Simulation summary

According to HSE06, monoclinic CdC6O4Cl2·3H2O (C2/c, No. 15) has a calculated energy gap of 2.11 eV. According to r2SCAN, hexagonal Mo2Mn3Ni (P6_3/mmc, No. 194) has an unscreened plasma frequency of 1.76 eV, a Fermi velocity v_F (rms) of 1.48 ×10⁵ m/s, an interconnect figure of merit ρλ of 25.8 ×10⁻¹⁶ Ω m², a minimum unscreened plasma frequency of 1.67 eV, a largest principal plasma frequency of 1.92 eV and a ρλ product along the best axis of 22.0 ×10⁻¹⁶ Ω m². At the r2SCAN level, Cr2NiRh (Pmmn) shows a chromium 3d density of states at the Fermi energy per eV per chromium atom of 0.77, a nickel 3d density of states at the Fermi energy per eV per nickel atom of 0.68 and a rhodium 4d density of states at the Fermi energy per eV per rhodium atom of 0.61. According to r2SCAN, monoclinic Co19Si8B4 (C2, No. 5) has a ρλ figure of merit along the worst transport axis of 55.9 ×10⁻¹⁶ Ω m² and a degree of spin polarization of the current of 65 %. According to r2SCAN, orthorhombic HfNbGe (Pnma, No. 62) has a perceptual lightness L* of 76, an a* value of 0.00, a CIE b* of 3 and a CIELAB chroma C* of 3. At the r2SCAN+rVV10 shifted to the HSE06 gap level, C7H5Br2NO (P212121) shows a static refractive index n(0) of 1.81, a high-frequency dielectric constant of 3.27, an index of refraction n for 589 nm light of 1.85, a Δn(λ → ∞) of 0.189, a birefringence (λ = 589 nm) of 0.214 and an Abbe's number of 25. At the r2SCAN level, monoclinic Zr2Au3Al2 (C2/m, No. 12) shows a 11 component of the elastic stiffness tensor in Voigt notation of 205 GPa, a 12 component of the elastic stiffness tensor in Voigt notation of 103 GPa, a 13 component of the elastic stiffness tensor in Voigt notation of 79.6 GPa, a 22 component of the elastic stiffness tensor in Voigt notation of 207 GPa, a 23 component of the elastic stiffness tensor in Voigt notation of 119 GPa and a 33 component of the elastic stiffness tensor in Voigt notation of 261 GPa. At the r2SCAN level, ZrFe2B2 (I4/mmm) shows a density of states at the Fermi level of 0.29 per eV per atom.